Calculated properties

1. Ta7Pt6 (R-3m), -1% uniaxial strain along [11-20]: GGA-PBEsol density of states within about 0.4 eV of the Fermi energy 0.695 states/eV per atom, strain energy 2.263 meV per atom, stress along the uniaxial loading direction (positive for tension) -4.426 GPa
2. tetragonal Mo₄Ru₂NiAl₉ (P4mm): BEEF-vdW density of states within about 0.4 eV of the Fermi energy 0.546 states/eV per atom